Computed values

When a Te atom occupying a Sb lattice site (site 3 of 4) in KAlSb$_{4}$ (potassium aluminum antimonide) (space group No. 62) (3.12% Te) is calculated with DFT (PBEsol), the lattice constant a is 10.07 Å, the lattice constant b is 4.331 Å, the lattice constant c is 17.82 Å, the mean distance from the doped site to its 3 nearest neighbours is 2.860 Å and the change in volume per atom is 0.139 %.
When V substituting for Sn in SrSnO3 (space group R-3) (1 in 6) is calculated with r2SCAN meta-GGA, the lattice constant a is 5.580 Å, the lattice constant c is 16.13 Å, the mean distance from the doped site to its 6 nearest neighbours is 1.984 Å and the change in volume per atom is -2.026 %.
When an In atom occupying an Al lattice site (3-fold site) in intermetallic Ba$_{5}$Al$_{5}$Pb (space group No. 187) (1 in 15) is calculated with r2SCAN meta-GGA (remark: doubtful: the k-mesh, or the interpolation on it, may be too coarse), the lattice constant a is 6.122 Å and the lattice constant c is 11.20 Å.
When a (001) surface slab of intermetallic CoAl$_{2}$ (about 8 Å thick) is calculated with DFT (PBEsol) (remark: doubtful), the lattice constant a is 3.011 Å, the mean distance to the nearest neighbour is 2.478 Å and the height between the outermost atoms is 6.717 Å.